Calculated properties

crystal & space group & system & theory & remark & CBM effective mass [m₀] \\
\hline
GeSiO$_{4}$ & P$\bar{4}$2$_{1}$m & (001) plane strained biaxially by -0.8% & AM05 & - & 0.37 \\
ScAgSe$_{2}$ & P$\bar{3}$m1 & (10$\bar{1}$0) plane strained biaxially by +0.75% & mBEEF & - & 0.58 \\
Cs$_{2}$Rb$_{2}$Au$_{2}$PAs & Pm & - & r²SCAN & - & 0.41 \\
C$_{4}$H$_{9}$NO$_{2}$Se & P$\bar{1}$ & -1% [010] uniaxial strain & r²SCAN+D3(BJ) & doubtful & 2.11 \\
C$_{8}$H$_{2}$F$_{4}$O$_{4}$ & C2/m & at 4.5 GPa & HSE06+D3 & doubtful & 2.81 \\
Rb$_{3}$KHg$_{2}$Pb$_{2}$ & Pm & - & r²SCAN & doubtful: the gap is so narrow that the bands may be inverted & 0.80 \\
LaAlP2O6 & R-3m & - & r²SCAN+D4 & doubtful & 8.68 \\
trigonal Mo$_2$AgAlO$_8$ & P-3m1 & constrained to the ScAgMo$_2$O$_8$ lattice & GGA-PBEsol & - & 2.15 \\
RbAlSe$_{2}$O$_{8}$ & P$\bar{3}$m1 & at 8 GPa & mBJ & - & 0.61 \\
Al$_{3}$Ga$_{3}$S$_{6}$TeSe$_{2}$ & Cm & (001) plane strained biaxially by +2% & HSE & - & 0.27 \\
ScCsSe$_{2}$O$_{8}$ & P$\bar{3}$m1 & - & vdW-DF-cx & - & 0.62 \\
C$_{18}$H$_{16}$Cl$_{2}$N$_{4}$Pd & P$\bar{1}$ & at 1 GPa & DFT-LDA & doubtful & 8.91 \\